With HSE06+BSE, we obtain for KCuCl2 (R-3m) (-1% biaxial strain in the (0001) plane) an E_B of the lowest-lying direct exciton of 2.596 eV and a lowest dipole-allowed exciton energy of 3.793 eV.
With r2SCAN, we obtain for ThSi2-type YSi2 (I41/amd) (+3% biaxial strain in the (110) plane, other dimensions held) a lowest optical phonon frequency at Γ (imaginary shown as negative) of 91.33 cm-1.